First-principles data

GGA-PBEsol gives the band of the C-H stretch of CH bonded to two C and Hf (10 modes per cell) at the reacting site after the step O-H* + HfCp2Cl2 → O-Hf(C5H5)2Cl* + HCl on α-cristobalite SiO2(101) slab bearing 4.9 single silanols (≡Si-OH) per square nanometer of surface (cell area 1.6 nm²) (remark: such values missed their lab check in r2SCAN+rVV10; the product may have lower forms) an intensity-weighted average harmonic wavenumber of 3138 cm^-1.
GGA-PBEsol predicts that the band of the bend of GeH bonded to three Si (2 modes per cell) at the reacting site before the step Cl* + H* → HCl(g) (at two top atoms that face each other across a trough (Ge-Cl and Ge-H)) on H-terminated Si(110) (apart from the reaction site) (cell area 1.3 nm²) has an intensity-weighted average harmonic wavenumber of 548 cm^-1.
rev-vdW-DF2 gives the band of the wag of NH2 bonded to Al (mixed with the rock of NH2 bonded to Al; the higher in wavenumber of 2 such; one mode per cell) at the reacting site after the step N-H* + HfCl4 → N-HfCl3* + HCl on AlN(10-10), with one NH2 on each top Al and one H on each top N (0.9 nm² cell) (remark: the product may have lower forms) a ν̃_harm of 661 cm^-1.
r²SCAN predicts that a N–O defect pair (N_{Ge}–O_{i}) in Ge (germanium) (at the measured lattice, charge 0, C1 symmetry, local vibrational mode: the 3rd highest of 4) (remark: the cell may be too small) has a ν_harm of 539 cm^-1, a harmonic vibrational frequency (64-site supercell, single k-point) of 524 cm^-1 and a ν̃_harm (¹⁴N → ¹⁵N at the defect's N) of 522 cm^-1.
rev-vdW-DF2 predicts that the band of the symmetric Mo-C stretch of CH2 bonded to C and three Mo (mixed with the skeletal bend at CH2 bonded to C and three Mo; skeletal bend at Mo bonded to C and 10 Mo; one mode per cell) at the reacting site after the step ZnEt2 → ZnEt* + Et* on bare Mo(110) (1.1 nm² cell) (remark: such values missed their lab check in r2SCAN+rVV10; the product may have lower forms) has a ν̃_harm of 432 cm^-1.
GGA-PBEsol predicts that the band of the rock of CH3 bonded to Sn (the lower in wavenumber of 2 such; 2 modes per cell) at the reacting site after the step O-SnMe3* + H2O → O-SnMe2(OH)* + CH4 (earlier: SnMe4 binds at O-H and loses Me as CH4) on InGaZnO4 (amorphous, surface OH: 6.9 nm⁻²) (cell area 1.2 nm²) (remark: such values missed their lab check in r2SCAN+rVV10; one small patch, and a learned potential made the glass; another conformer than in r2SCAN+rVV10; the product may have lower forms) has an intensity-weighted average harmonic wavenumber of 721 cm^-1.
GGA-PBEsol gives the band of the symmetric Hf-F stretch of F bonded to two Hf (mixed with the Hf-F stretch of F bonded to Hf and Mo; one mode per cell) at the reacting site after the step MoF6 → MoF5* + F* on clean (-111) facet of m-HfO2 (cell area 1.3 nm²) (remark: such values missed their lab check in r2SCAN+rVV10; other bonds also changed, which the equation doesn't show; the product may have lower forms; less sure, as it couples to atoms that were held) a ν̃_harm of 426 cm^-1.
rev-vdW-DF2 gives the band of the wag of NH2 bonded to Hf and Si (the highest in wavenumber of 3 such; one mode per cell) at the reacting site after the step N-HfCl3* + N2H4 → N-HfCl2(NHNH2)* + HCl (earlier: HfCl4 binds at N-H and loses Cl as HCl) on β-Si3N4(0001) surface terminated with 6.0 NH2 and 6.0 NH per nm² (cell area 1.5 nm²) (remark: such values missed their lab check in r2SCAN+rVV10; the product may have lower forms) a ν̃_harm of 903 cm^-1.
HSE06 at r²SCAN's lattice gives an Al–C defect pair (Al_{Zr}–C_{O}) in monoclinic zirconia (charge +2, at a 3-fold site of O, C1 symmetry, local vibrational mode: the highest of 2, mainly a stretch of O-C) (remark: its lab check passed, but had no case like this) a ν_harm of 1233 cm^-1.
r²SCAN gives an O–H defect pair (O_{As}–H_{i}) in GaAs (gallium arsenide) (charge +2, Cs symmetry, local vibrational mode: the highest of 5, mainly a stretch of O-H) a ν_harm of 3602 cm^-1, a harmonic vibrational frequency (64-site supercell, single k-point) of 3610 cm^-1, a harmonic frequency with the defect's H replaced by D of 2621 cm^-1 and a harmonic LVM frequency with the defect's ¹⁶O replaced by ¹⁸O of 3590 cm^-1.
GGA-PBEsol gives the band of the skeletal bend at C bonded to three C and Ru (mixed with the C-C stretch of CH2 bonded to two C; rock of CH3 bonded to C; the higher in wavenumber of 2 such; one mode per cell) at the reacting site after the step O-H* + Ru(EtCp)2 → O-Ru(EtCp)* + EtCpH on (0001)-oriented α-Al2O3 with a hydroxylated surface (15.3 bridging OH sites/nm²) (cell area 1.4 nm²) (remark: such values missed their lab check in r2SCAN+rVV10; the product may have lower forms) a ν̃_harm of 614 cm^-1.
r²SCAN+rVV10 gives a gain peak (mostly the umbrella of CH3 bonded to Al) in the infrared difference spectrum (after less before, reacting groups only, field normal to the surface, 20 cm-1 line width) of the step AlMe3 → AlMe2* + Me* on Ru(0001) with a (2×2) O adlayer at quarter-monolayer coverage in hcp hollows (cell area 1.0 nm²) (remark: such values missed their lab check in r2SCAN+rVV10; the product may have lower forms) a ν̃_harm of 1197 cm^-1.